Computed values

crystal  functional  remark  electronic dielectric constant  zero-frequency dielectric constant
amorphous ZTO (Sn:Zn = 63:37)  r2SCAN+rVV10  a learned potential made the glass  4.25  14.3
non-crystalline ZnO-ZrO2-Ga2O3-SnO2 (30.4 mol% ZrO2, 8.7 mol% Ga2O3 and 7.6 mol% SnO2, balance ZnO)  r2SCAN+rVV10  a learned potential made the glass  4.22  17.6
non-crystalline SrO-Al2O3-SiO2 (35.3 mol% SiO2 and 17.6 mol% Al2O3, balance SrO)  r2SCAN+rVV10  a learned potential made the glass  2.70  8.72
amorphous Si36Ge14S50  r2SCAN+rVV10  a learned potential made the glass  6.15  8.66
non-crystalline Al2O3-Lu2O3-HfO2-SiO2 (28.3 mol% HfO2, 16.5 mol% Lu2O3 and 14.2 mol% SiO2, balance Al2O3)  r2SCAN+rVV10  a learned potential made the glass  3.28  11.8
non-crystalline Hf0.4La0.36Zr0.24O1.21N0.4  r2SCAN+rVV10  a learned potential made the glass  5.03  24.6
non-crystalline Si0.66B0.27Ca0.07O1.33N0.31  r2SCAN+rVV10  a learned potential made the glass  2.56  5.41
non-crystalline Si0.51Al0.49O1.05N0.47  r2SCAN+rVV10  a learned potential made the glass  3.05  7.82
non-crystalline B51N35C14 (mass density 2.341 g cm⁻³)  r2SCAN+rVV10  a learned potential made the glass  5.76  8.56
non-crystalline In0.87Zn0.13O1.435  r2SCAN+rVV10  a learned potential made the glass  4.57  15.9
non-crystalline Si0.78B0.22O1.47N0.28  r2SCAN+rVV10  a learned potential made the glass  2.45  4.49
non-crystalline SnO2-Ga2O3-In2O3-WO3 (14.1 mol% Ga2O3, 14.1 mol% In2O3 and 11.5 mol% WO3, balance SnO2)  r2SCAN+rVV10  a learned potential made the glass  4.21  15.4
non-crystalline Ge49S37Se14  r2SCAN+rVV10  a learned potential made the glass  10.2  23.0
non-crystalline Te48Ge31Se21  r2SCAN+rVV10  a learned potential made the glass  12.4  21.1
amorphous C50Si50 at 2.539 g/cm³  r2SCAN+rVV10  a learned potential made the glass; the glass is under strong stress  7.95  13.0
amorphous Ta54Ge26Ti20 oxide  r2SCAN+rVV10  a learned potential made the glass  4.06  17.8